Computed values

At the evGW0@r2SCAN level, CdAuF5 (P-1) (-0.75% biaxial strain in the (001) plane) shows a computed electronic band gap of 6.51 eV.
According to r²SCAN, ScIn4 (P21/m) has a computed electronic band gap of 0.00 eV.
At the LAK level, cubic Tl2RbAsF6 (Fm-3m) shows a computed electronic band gap of 2.74 eV.
According to mBEEF, monoclinic C2H9N4O4P (Cc) has a computed electronic band gap of 5.53 eV.